compound, space group, case, method, remark, result
(10-10)-oriented La6RhSn2 surface, "P-62m, No. 189", 7.3 Å slab, r2SCAN, -, mean distance to the nearest neighbour 3.059 Å; distance between the film's outermost nuclei 6.166 Å; shortest distance between two atoms 2.922 Å
(10-10)-oriented In2NTi6 surface, "P-3m1, No. 164", 5.1 Å slab, r2SCAN, -, mean distance to the nearest neighbour 2.249 Å; distance between the film's outermost nuclei 3.449 Å; shortest distance between two atoms 2.001 Å
(010)-oriented Cr3Pd7 surface, "C2/m, No. 12", 7.7 Å slab, r2SCAN, not the ground state, mean distance to the nearest neighbour 2.592 Å; distance between the film's outermost nuclei 6.035 Å; shortest distance between two atoms 2.514 Å
(010)-oriented AsGa3InSb3 surface, "Cm, No. 8", 5.5 Å slab, r2SCAN, -, mean distance to the nearest neighbour 2.802 Å; distance between the film's outermost nuclei 3.552 Å; shortest distance between two atoms 2.623 Å
(11-20)-oriented Cd2HgMgTe4 surface, "P3m1, No. 156", 6.9 Å slab, HSE06, -, mean distance to the nearest neighbour 2.769 Å; distance between the film's outermost nuclei 4.986 Å; shortest distance between two atoms 2.728 Å
(100)-oriented BiTe3Y4 surface, "I4/mmm, No. 139", 15.3 Å slab, r2SCAN, -, mean distance to the nearest neighbour 3.051 Å; distance between the film's outermost nuclei 13.21 Å; shortest distance between two atoms 2.969 Å
(001)-oriented FeSc6Zn5 surface, "Immm, No. 71", 6.9 Å slab, r2SCAN, -, mean distance to the nearest neighbour 2.761 Å; distance between the film's outermost nuclei 4.604 Å; shortest distance between two atoms 2.722 Å
Rh5Zn, -, "(101) surface slab, parent-cubic {331} orientation, thickness of about 10 Å, with replacement of the outermost rhodium by iridium", PBEsol, -, mean distance to the nearest neighbour 2.585 Å; height between the outermost atoms 9.336 Å; distance from a replaced site to the nearest atom of the rest of the film 2.533 Å
Li2ReBr6, P-31m, "sheet, 2 layers", r2SCAN+rVV10, not the ground state, mean distance to the nearest neighbour 2.561 Å; height between the outermost atoms 9.179 Å; mean spacing of the layers 6.240 Å
(11-20)-oriented Br6Hg2NaRb surface, "R-3, No. 148", 3.6 Å slab, PBEsol, -, mean distance to the nearest neighbour 2.632 Å; distance between the film's outermost nuclei 2.580 Å; shortest distance between two atoms 2.461 Å
(110)-oriented Ir2MgTa surface, "P4/mmm, No. 123", 6.3 Å slab, r2SCAN, -, mean distance to the nearest neighbour 2.673 Å; distance between the film's outermost nuclei 4.774 Å; shortest distance between two atoms 2.582 Å
Pd4Ge, Cmmm, "(100) surface, 8.0 Å film", r2SCAN, -, mean distance to the nearest neighbour 2.458 Å; distance between the film's outermost nuclei 6.020 Å; shortest distance between two atoms 2.428 Å
(0001)-oriented Ag4Al2Mg surface, "R-3m, No. 166", 6.9 Å slab, r2SCAN, -, mean distance to the nearest neighbour 2.611 Å; distance between the film's outermost nuclei 5.165 Å; shortest distance between two atoms 2.583 Å
(100)-oriented In2Ir2La surface, "I4/mmm, No. 139", 6.4 Å slab, r2SCAN, -, mean distance to the nearest neighbour 2.705 Å; distance between the film's outermost nuclei 4.708 Å; shortest distance between two atoms 2.429 Å
Hf2S3Te, Pm, "sheet, 2 layers", HSE06+D3, -, mean distance to the nearest neighbour 2.584 Å; height between the outermost atoms 9.749 Å; mean spacing of the layers 6.460 Å
(001)-oriented BTO surface, "P21/m, No. 11", 18.9 Å slab, HSE06, -, mean distance to the nearest neighbour 1.979 Å; distance between the film's outermost nuclei 16.84 Å; shortest distance between two atoms 1.711 Å